DFT results

| Compound | Space group | System | Method | Remark | Result |
|---|---|---|---|---|---|
| orthorhombic bismuth indate | Pna21, No. 33 | T/K = 300 | DFT (r2SCAN) | - | frequency below which heat is carried (50%) 38 cm-1; frequency below which heat is carried (90%) 135 cm-1 |
| monoclinic Cd3Te2Se | Cc, No. 9 | - | r2SCAN and r2SCAN+rVV10 | signs depend on the cell's orientation | Pockels coefficient (r33) 5.84 pm/V; Pockels coefficient (r21) 4.14 pm/V; Pockels coefficient (r11) -4.13 pm/V; Pockels coefficient (r62) 4.12 pm/V; Pockels coefficient (r42) -2.92 pm/V; Pockels coefficient (r23) -2.90 pm/V |
| monoclinic CaCuAs2O7 | P21/c, No. 14 | - | r2SCAN and HSE06 | - | electronic permittivity 3.15; ionic permittivity 4.98; refractive index 1.78; birefringence 0.076; reflectance below the gap 0.078; electronic polarisability 14.1 Å³ per formula unit |
| SrMnGe2O6 | C2/c | - | r2SCAN+U | without LO-TO splitting | highest zone-center phonon frequency 826 cm-1 |